DFT-PBEsol gives Y diffusion along the Σ11 symmetric tilt grain boundary of fcc Ir with boundary plane (113) and tilt axis [1-10] (remark: the same calculation in r2SCAN missed its lab check) a ΔE$_{seg}$ (reference: most stable solute site in bulk Ir, negative = segregation favored) of -1.03 eV.

RPBE ΔSCF on r2SCAN+rVV10 geometries gives a C atom (bonded to 2 H and 2 C) of intact adsorbed Si(nPr)Cl3 on bare W(110) (coverage 0.88 per nm²) (remark: not checked against measurements; at best metastable, as a reacted form is lower) a core-level C 1s binding-energy shift (relative to C bonded to 2 H and 2 C in gaseous Si(nPr)Cl3, after adding the adsorbate-free surface's work function) of -1.03 eV.

RPBE predicts that a Ge dangling bond (backed by three O) near the interface of GeO2 on Ge(001) (3.7 Å into the amorphous GeO2 from interface 2, total charge 0, reaction: Ge-H + NH3 → Ge-NH2 + H2) (remark: one path at one site in one model; the bonds that change differ from those named; more than one step, with one saddle converged; the products have a lower arrangement; not checked against measurements) has an energy of the transition state relative to the final state of 1.11 eV.

DFT-r2SCAN gives an In atom (bonded to 6 O; 3.42 Å from the defect) at an O vacancy holding two H (charge 0; as two H on metals; the missing O was bonded to 1 In and 2 Ga; nearest metals Ga at 2.0 Å, Ga at 2.2 Å, In at 2.7 Å, In at 3.4 Å and In at 3.6 Å) in a-In–Ga–Zn–O with cation ratio In:Ga:Zn = 3:1:1 (remark: such values missed their lab check, which had only other elements; a learned potential made the glass) a quadrupole coupling constant C_Q of ¹¹⁵In of -278 MHz and a quadrupole asymmetry parameter η of 0.32.

optB88-vdW//rev-vdW-DF2 predicts that Mo(NH$_3$)(PF$_3$)$_4$* → Mo(NH$_3$)(PF$_3$)$_3$* + PF$_3$* on the Mo/N-terminated β-Mo$_2$N(001) surface (remark: the same calculation in rev-vdW-DF2 missed its lab check; only an estimate, as no saddle converged) has a barrier height from the adsorbed reactant to the transition state of 0.28 eV.

DFT-r2SCAN predicts that P substituting for Ni at the metastable form of the coincidence interface of Si-terminated NiSi2(111) with N-terminated TiN(111) (one solute per 0.88 nm² of interface, lattice-matched at 7:12 surface cells with a 10.9° twist, mismatch strain of -2.8% and -2.8% taken up by TiN) (remark: not checked against measurements; an idealized interface, with no sites tried inside the TiN; the clean interface may be only metastable) has a ΔE$_{seg}$ for the lowest-energy segregation site, bulk NiSi$_2$ substitutional reference (negative = attractive) of -2.85 eV.

r2SCAN+rVV10 predicts that TaCl5 adsorbed on bare Ti(0001) (coverage 0.84 per nm², reacted: split into TaCl3 (on Ti) and 2 × Cl (on Ti), 2 Ta-Cl bonds opened) (remark: this method missed its lab check; the slab's magnetism is unchecked; the slab's magnetism is probably much exaggerated; other products may be lower) has a reactive adsorption energy relative to the gas-phase molecule (negative = exothermic) of -7.28 eV.

r2SCAN on r2SCAN+rVV10 geometries gives intact adsorbed NiCp2 on Ru(0001) slab with an ordered (2×2) overlayer of O adatoms in threefold hcp positions (¼ monolayer) (coverage 0.99 × 10¹⁴ cm⁻²) (remark: partly dissociated, with a bond stretched by over 18%) a work function with the adsorbate present of 4.35 eV.

r2SCAN+rVV10 predicts that the band of the symmetric Si-N stretch of N bonded to two C and Si (mixed with the Si-C stretch of CH3 bonded to Si; symmetric N-C stretch of CH3 bonded to N; one mode per cell) at the reacting site after the step O-H* + SiMe2(NMe2)2 → O-SiMe(NMe2)2* + CH4 on hydroxylated (101) face of α-cristobalite SiO$_2$ with 4.9 OH nm⁻² present as single silanols (cell area 1.6 nm²) (remark: not checked against measurements; the product may have lower forms; less sure, as it couples to atoms that were held) has an IR intensity per cell from the dynamic dipole normal to the surface of 0.1 km/mol.

HSE06 on r2SCAN geometries gives a Ga atom (bonded to 4 O; 2.82 Å from the defect) at an O vacancy holding one H (charge +1; as H on metal; the missing O was bonded to 3 Ga; nearest metals Ga at 1.9 Å, Ga at 2.4 Å, Ga at 2.8 Å, Zn at 2.9 Å and Zn at 3.4 Å) in amorphous oxide of Ga and Zn in the atomic ratio 1:1 (remark: such values missed their lab check; a learned potential made the glass) a ⁷¹Ga quadrupole coupling constant (C_Q) of -20.8 MHz.

ωB97M-V//r2SCAN+rVV10 predicts that the reaction Mn(PF3)2* + 2 Cl* → Mn vacancy + MnCl2(PF3)2(g) at a top Mn atom (originally bonded to 5 Cl) on MnCl$_2$(10-14) (1.58 nm² surface cell) (remark: not checked against measurements; a state may be metastable) has an energy cost of releasing the etch product from the surface into the gas phase of 2.47 eV.

r2SCAN on r2SCAN+rVV10 geometries gives an I atom (bonded to Hf, and to Hf of the surface; I-Hf 2.95 Å, I-surface Hf 3.03 Å) of intact adsorbed HfI4 on clean monoclinic HfO$_2$(-111) surface (coverage 0.76 × 10¹⁴ cm⁻²) a net Bader charge of the iodine atom in the ground state of -0.57 e, an I Bader charge (core-hole state, incl. hole charge) of 0.06 e and an extra electrons in the adsorbate's Bader volumes with the core hole relative to the ground state (overestimate of charge transfer) of 0.21.

r2SCAN+rVV10 predicts that the etch step (*Ge)3GeF + H2O(g) + H2O(g) → (*Ge)3Ge(OH) + HF(g) + H2O(g) (H2O replacing F, with a second H2O as the proton's relay) on Ge(111) with a full layer of F, one on each top Ge atom (1.25 nm² surface cell) (remark: this method missed its lab check on barriers) has an activation energy from the adsorbed state of 0.19 eV, an apparent activation barrier relative to the separated reactants of -1.10 eV, an energy barrier of the back reaction from the adsorbed products of 0.08 eV and an overall barrier including desorption (largest rise from any state to a later one) of 1.43 eV.

RPBE//rev-vdW-DF2 predicts that Al(N(CH3)2)3 adsorbed on Al/Ni-terminated NiAl(110) precovered with 21.9 Ni per nm² (1.64 nm² cell) (remark: the same calculation in rev-vdW-DF2 missed its lab check on clean surfaces; may include the slab's own magnetism; the program warned about an electronic state) has an adsorption energy E$_{ads}$ (negative = bound) of -1.52 eV and a ΔE$_{ads}$ relative to the clean surface (positive = weaker adsorption) of -0.77 eV.

r2SCAN+rVV10 on r2SCAN geometries predicts that the recoil ejection of H from the surface of H-passivated Si(110) (initially one H per top-layer Si) with HCl added at a coverage of 3.2 nm⁻² (primary knock-on atom H, 0.97 Å deeper than the outermost atom, 1 H–Si bond to the slab, directed along the normal toward vacuum, 1.25 nm² cell, 0 K) (remark: the same calculation in r2SCAN missed its lab check on differences between elements' cohesive energies) has a ΔE for removal of neutral H to infinity (all atoms frozen) of 3.74 eV.

DFT-r2SCAN predicts that an O atom (bonded to 2 Ga and 1 Zn; 3.73 Å from the defect) at an O vacancy with one H 2.2 Å away (charge -1; as H on metal; the missing O was bonded to 2 Ga and 1 Zn; the metals nearest to the vacant site are Ga at 1.2 Å, Zn at 1.9 Å, Ga at 2.4 Å, Ga at 2.7 Å and Zn at 3.1 Å) in amorphous oxide of Ga and Zn in the atomic ratio 2:1 (remark: not checked against measurements; a learned potential made the glass; metals trap two of the electrons; without the cell's charged background, about 0.2 eV higher per unit of positive charge; with the core hole its sign may differ) has an O 1s binding energy shift without final-state effects, relative to the O average in the defect-free film of -0.05 eV and an initial-state O 1s core-level shift (CLS) from the same atom's binding energy in the pristine structure of -0.36 eV.